crystal; symmetry; method; result; lab value
hexagonal ZrI2; P6_3/mmc, No. 194; r²SCAN+D4; "ρ 6.07 g/cm3; ΔE vs. competing phases 28 meV per atom"; -
monoclinic Cs2HgCd4SnSe8; C2/c, No. 15; r²SCAN+rVV10; "ρ 5.40 g/cm3; ΔE vs. competing phases 1 meV per atom; cohesive energy (E_coh) 2.86 eV per atom"; -
tetragonal FeO; I-4m2, No. 119; r²SCAN+U; "ρ 4.98 g/cm3; ΔE vs. competing phases 69 meV per atom"; FeO (wüstite, Fm-3m): density 5.7 g/cm³
orthorhombic Sn3SbO8; Immm, No. 71; DFT-r2SCAN; "ρ 6.73 g/cm3; ΔE vs. competing phases 76 meV per atom; cohesive energy (E_coh) 4.62 eV per atom; density of states at the Fermi level 0.12 per eV per atom"; -
orthorhombic CdGeS; Pmn2_1, No. 31; r²SCAN+rVV10; "ρ 4.97 g/cm3; ΔE vs. competing phases 77 meV per atom; cohesive energy (E_coh) 3.26 eV per atom"; -
trigonal Be4VS5; P3m1, No. 156; r²SCAN+rVV10; "ρ 2.78 g/cm3; ΔE vs. competing phases 89 meV per atom; cohesive energy (E_coh) 4.75 eV per atom"; -
orthorhombic BiScO4; Cmmm, No. 65; r²SCAN+rVV10; "ρ 6.89 g/cm3; ΔE vs. competing phases 20 meV per atom; cohesive energy (E_coh) 5.23 eV per atom"; -
orthorhombic CaPdO3; Cmcm, No. 63; DFT-r2SCAN; "ρ 5.76 g/cm3; ΔE vs. competing phases 8 meV per atom; cohesive energy (E_coh) 4.62 eV per atom"; -
tetragonal Ru4RhPdAg6Zn3Ge2Si; P4mm, No. 99; DFT-r2SCAN; "ρ 10.24 g/cm3; ΔE vs. competing phases 42 meV per atom; cohesive energy (E_coh) 4.06 eV per atom; density of states at the Fermi level 0.34 per eV per atom"; -
rhombohedral MgBeC; R3m, No. 160; vdW-DF3-opt2; "ρ 2.40 g/cm3; ΔE vs. competing phases 213 meV per atom"; -
NiAs-type MnSe; P6_3/mmc, No. 194; DFT-r2SCAN; "ρ 5.63 g/cm3; ΔE vs. competing phases 14 meV per atom; cohesive energy (E_coh) 3.80 eV per atom"; "MnSe (Fm-3m): density 5.59 g/cm³; MnSe (α, Fm-3m): cohesive energy 697.9 kJ/mol (0 K, mass spectrometry)"
hexagonal Sc3AlB8; P6/mmm, No. 191; DFT-r2SCAN; "ρ 3.58 g/cm3; ΔE vs. competing phases 42 meV per atom; cohesive energy (E_coh) 6.14 eV per atom; density of states at the Fermi level 0.23 per eV per atom"; -